compound	symmetry	system	method	work function [eV]
EuAu$_{2}$Si$_{2}$	I4/mmm, tetragonal	(001) surface plane, half a plane of Au termination above Si	DFT-r2SCAN	4.3